orthorhombic vanadium pentoxide(010) surface (space group Pmmn), film thickness 17.3 Å by GGA-PBEsol -> E_surf 0.70 J m⁻²
In2PSb (space group P3m1), (11-20) surface, 6.7 Å film by GGA-PBE -> E_surf 0.35 J m⁻²
NbTaO₅(100) surface (space group Pmn2₁), film thickness 7.7 Å by GGA-PBE -> E_surf 0.59 J m⁻²
AgAl5 (space group P2/m), (001) surface, 20.8 Å film by r²SCAN -> E_surf 0.90 J m⁻²
In2GaAs3 (space group I-4m2), (100) surface, 4.2 Å film by rev-vdW-DF2 (remark: doubtful: it includes the strain energy of another functional's geometry) -> E_surf 0.53 J m⁻²
GaInAs₂(010) surface (space group Cm), film thickness 10.5 Å by PET-OMat-S (machine-learned potential) -> E_surf 0.47 J m⁻²
YNiC2 (space group Amm2), (010) surface, 6.7 Å film by LDA (remark: doubtful: it includes the strain energy of another functional's geometry) -> E_surf 2.60 J m⁻²
YGa2 (space group P6/mmm), (11-20) surface, 12.7 Å film by SevenNet-0 (machine-learned potential) -> E_surf 1.07 J m⁻²
GaHf₂Si(100) surface (space group Pmn2₁), film thickness 3.7 Å by PET-OMat-S (machine-learned potential) -> E_surf 1.87 J m⁻²
CdMnTe2 (space group P-3m1), (11-20) surface, 8.1 Å film by LDA -> E_surf 0.37 J m⁻²
Rh2O3(II)-type indium oxide(010) surface, film thickness 11.0 Å by BLYP (remark: doubtful: it includes the strain energy of another functional's geometry) -> E_surf 1.11 J m⁻²
Cu₂AgCo(110) surface (space group P4/mmm), film thickness 3.8 Å by EAM (force field) -> E_surf 1.47 J m⁻²
MoWTa(110) surface (space group Fmm2), film thickness 5.3 Å by EAM (force field) -> E_surf 2.61 J m⁻²
gamma-Y2Si2O7 (space group P21/c), (010) surface, 16.2 Å film by LDA (remark: doubtful: it includes the strain energy of another functional's geometry) -> E_surf 1.29 J m⁻²
PdPtK₄(11-20) surface (space group R-3m), film thickness 8.0 Å by PET-MAD-S 1.6 (machine-learned potential) -> E_surf 0.27 J m⁻²
w-indium nitride(11-20) surface, film thickness 7.2 Å by PBEsol+D3 (remark: doubtful: it includes the strain energy of another functional's geometry) -> E_surf 1.57 J m⁻²
3R-copper indium oxide(10-10) surface, film thickness 3.9 Å by GGA-PBE -> E_surf 1.14 J m⁻²
IrSbS(100) surface (space group Pmn2₁), film thickness 9.6 Å by rev-vdW-DF2 (remark: doubtful: it includes the strain energy of another functional's geometry) -> E_surf 1.64 J m⁻²
Al₃NiPt(11-20) surface (space group P3m1), film thickness 8.3 Å by GGA-PBEsol (remark: doubtful: it includes the strain energy of another functional's geometry) -> E_surf 1.84 J m⁻²
Al₅P₃As₂(11-20) surface (space group R3m), film thickness 5.9 Å by GGA-PBEsol -> E_surf 0.96 J m⁻²
Ta (tantalum) (space group Im-3m), (110) face, film thickness 13.9 Å by LDA (VWN) (remark: doubtful: it includes the strain energy of another functional's geometry) -> E_surf 2.66 J m⁻² [experiment: Ta (Im-3m): mean surface energy 2.5 J/m² (at the melting point)]
LuS (lutetium monosulfide) (space group P6₃/mmc), (10-10) face, film thickness 18.8 Å by MACE-MPA-0 (machine-learned potential) -> E_surf 0.83 J m⁻²
VTa₂Si₆(001) surface (space group C222), film thickness 19.6 Å by vdW-DF (remark: doubtful: it includes the strain energy of another functional's geometry) -> E_surf 2.16 J m⁻²
alpha-tungsten disilicide(001) surface, film thickness 7.8 Å by revPBE (remark: doubtful: it includes the strain energy of another functional's geometry) -> E_surf 2.35 J m⁻²
CuSrO₂(001) surface (space group Cmcm), film thickness 6.0 Å by GGA-PBE -> E_surf 0.88 J m⁻²
Na₂KCl₃(010) surface (space group Immm), film thickness 14.8 Å by PBE+D3 (remark: doubtful: it includes the strain energy of another functional's geometry) -> E_surf 0.25 J m⁻²
Sr₂K₅As₃(100) surface (space group I4/mmm), film thickness 10.8 Å by PET-OMat-S+D3(BJ) (machine-learned potential) -> E_surf 0.46 J m⁻²
AgCoO2 (space group R-3m), (11-20) surface, 8.5 Å film by PET-MAD-S 1.6 (machine-learned potential) -> E_surf 1.70 J m⁻²
ScAlO3 (space group C2/m), (100) surface, 10.6 Å film by GGA-PBEsol (remark: doubtful: it includes the strain energy of another functional's geometry) -> E_surf 1.77 J m⁻²
wurtzite aluminum nitride(11-20) surface (space group P6₃mc), film thickness 6.3 Å by GGA-PBEsol (remark: doubtful: it includes the strain energy of another functional's geometry) -> E_surf 2.37 J m⁻²
SnP₃ (tin triphosphide) (space group R-3m), (10-11) face, film thickness 16.3 Å by r²SCAN (remark: doubtful: it includes the strain energy of another functional's geometry) -> E_surf 0.38 J m⁻²
Mn2ZnAl (space group P4/mmm), (110) surface, 5.7 Å film by PET-OMat-S (machine-learned potential) -> E_surf 1.67 J m⁻²